Computed values

With DFT (PBEsol), we obtain for hexagonal PdRaO$_3$ (P6$_3$mc, No. 186) an electron band mass of 1.23 m₀.

Calculations on Cu2InGaO4 (Pnnm) with TM yield an electron band mass of 0.49 m₀.

With DFT (PBEsol), we obtain for NaAgAu2Se2 (C2/m) (remark: doubtful) an electron band mass of 0.31 m₀.

With DFT (PBEsol), we obtain for trigonal BeBaSbH (P3m1, No. 156) an electron band mass of 0.97 m₀.

With DFT (PBEsol), we obtain for KSbF6 (R-3) an electron band mass of 0.85 m₀.

Calculations on MgZnSe2 (R-3m) with PBEsol+U yield an electron band mass of 0.22 m₀.

With DFT (PBEsol), we obtain for ScAl2Ga2N5 (R3m) (remark: doubtful) an electron band mass of 1.00 m₀.

With DFT (PBEsol), we obtain for orthorhombic gallium tantalate (Cmmm, No. 65) an electron band mass of 0.60 m₀.

Calculations on monoclinic BiSr$_2$SbO$_6$ (C2/m, No. 12) with DFT (PBEsol) yield an electron band mass of 0.45 m₀.

With r2SCAN+D3(BJ), we obtain for triclinic In$_4$Si$_3$GeO$_{14}$ (P1, No. 1) an electron band mass of 0.35 m₀.

With DFT (PBEsol), we obtain for rhombohedral InTlSr$_2$Br$_6$ (R3, No. 146) an electron band mass of 1.12 m₀.

With r2SCAN+D3(BJ), we obtain for rhombohedral HfTeH$_2$ (R$\bar{3}$m, No. 166) (remark: doubtful: the gap is so narrow that the bands may be inverted) an electron band mass of 0.41 m₀.

Calculations on orthorhombic Ga$_2$BaSe$_2$Te$_2$ (Cccm, No. 66) with DFT (PBEsol) yield an electron band mass of 0.31 m₀.

Calculations on RbPbIrH6 (P3m1) with DFT-LDA yield an electron band mass of 0.78 m₀.

Calculations on triclinic Hg$_4$Pb$_2$Se$_3$S$_3$ (P1, No. 1) with HSE06 hybrid DFT (remark: doubtful: it relaxed to a cell whose proportions differ from the given one's by over 8%) yield an electron band mass of 0.82 m₀.

With mBJ, we obtain for tetragonal Ti$_3$Pt$_3$Ge$_2$Sn (I$\bar{4}$m2, No. 119) (remark: doubtful) an electron band mass of 0.66 m₀.